According to r2SCAN+SOC, Rb2NaScBr6 (I4/m, #87) has a valence spin splitting of 0.00 meV, a valence spin splitting coefficient α of 0.00 eV Å, a conduction spin splitting of 0.00 meV and a conduction spin splitting coefficient α of 0.00 eV Å.
At the DFT (r2SCAN) level, MgAg9Al2 (P4/mmm, #123) shows an interband ε2 (3 eV) of 7.8 and an interband ε2 (5 eV) of 3.7.
At the DFT (r2SCAN) level, Gd2Ti2O7 pyrochlore shows a mean Bader basin volume (Gd) of 14.1 Å³, a mean Bader basin volume (Ti) of 6.8 Å³ and a mean Bader basin volume (O) of 12.9 Å³.
At the DFT (r2SCAN) level, Nb18P3O50 (P1, #1) shows a net magnetic moment of 0.01 μB per atom.
According to hybrid DFT (HSE06), Cd4TeSe3 (P-43m) has a computed band gap of 1.40 eV.
According to DFT (r2SCAN), Ba2Pt6GaP (R-3m) has a bulk modulus of 121 GPa.
According to r2SCAN+SOC, C8H13N3O5 (P21, #4) has a valence spin splitting of 0.00 meV and a conduction spin splitting of 0.00 meV.
At the DFT (r2SCAN) level, ScCoGa (P63/mmc) shows a volume of 15.7 Å³ per atom.